Calculated properties

[r2SCAN meta-GGA] In₃MnBa [No. 221]: compression modulus = 44 GPa
[r2SCAN meta-GGA] GaIn₂ScN₄ [No. 8], zirconium on the scandium site, 1 in 4: substitutional energy = 1.61 eV
[r2SCAN+rVV10] rock-salt CdS [Fm-3m], Ru substituting for Cd, 1 in 27 (remark: doubtful): total magnetic moment per cell = 0.454 μB, maximum site-projected spin moment = 0.306 μB
[HSE06 hybrid DFT] Zn₂PbCs₂S₄ [No. 12], tellurium on the sulfur site (3-fold site), 1 in 12: computed maximum gap around the Fermi energy = 2.292 eV, computed energy gap between occupied and unoccupied states = 2.292 eV